First-principles data

## LaPt2CuSi2 (P-3m1), on the lattice of LaPt2PdSi2
r²SCAN+SOC results
mean density of states in a window of roughly ±0.2 eV centred on E_F: 0.488 states/eV per atom